With HSE06 hybrid DFT, we obtain for RbRuF6 (rubidium hexafluororuthenate(V)) in R-3m a calculated smallest valence-to-conduction band separation at the same k-point of 3.93 eV.